Calculated properties

1. Ga3ScO6 [R3]: GFN1-xTB (tight binding) arithmetic mean of the Voigt and Reuss shear moduli 44.29 GPa, VRH-averaged elastic modulus E 119.0 GPa, elastic constant C11 224.1 GPa, elastic constant C12 104.8 GPa, elastic constant C13 69.99 GPa, elastic constant C33 209.8 GPa